Calculated properties

palladium (Pd) in Fm-3m / PBE / K0: 169 GPa; vs measured: bulk modulus = 189 GPa (fcc, 293 K, adiabatic)
AlGaInAs₃ in Imm2 / PET-OMAD-S (machine-learned potential) / K0: 61 GPa
HgCd₂Te₃ in Imm2 / WC / K0: 46 GPa
lithium metathiogermanate (Li₂GeS₃) in Cc / PET-OMat-S+D3(BJ) (machine-learned potential) / K0: 39 GPa
TaSiC₂ in P6₃mc / PET-MAD-S 1.6 (machine-learned potential) / K0: 207 GPa
Mo₂HfCN₂ in P3m1 / PET-OMat-S (machine-learned potential) / K0: 279 GPa
ZnHg₂S₂Se in I-4m2 / Stillinger-Weber (force field) / K0: 67 GPa
VMgPCl in P4/mmm / PET-OMat-S (machine-learned potential) / K0: 69 GPa
NaCl-type zirconium monoboride, lattice fixed to that of ZrC / PET-OMat-S (machine-learned potential) / K0: 232 GPa
Ni₃PdSiGe₃ in Pm / MACE-MPA-0 (machine-learned potential) / K0: 129 GPa
iridium (Ir) in Im-3m / MEAM (force field) (remark: doubtful: the cell is unstable against strain in DFT) / K0: 261 GPa; vs measured: Ir (phase not stated): bulk modulus = 355 GPa (measurement temperature between 1 and 300 K)
Fe7Pt8Pd in Cmmm / SevenNet-0 (machine-learned potential) / K0: 169 GPa
Ag₂Li in Fd-3m / MACE-MPA-0 (machine-learned potential) / K0: 46 GPa
PdCo₂Si₆ in P-3m1 / PET-OMat-S (machine-learned potential) / K0: 140 GPa
ordered PbGe₀.₆Si₀.₄ in Cm / PET-MAD-S 1.6 (machine-learned potential) / K0: 46 GPa
PdCoFe₂ in Cmmm / PET-OMat-S (machine-learned potential) / K0: 170 GPa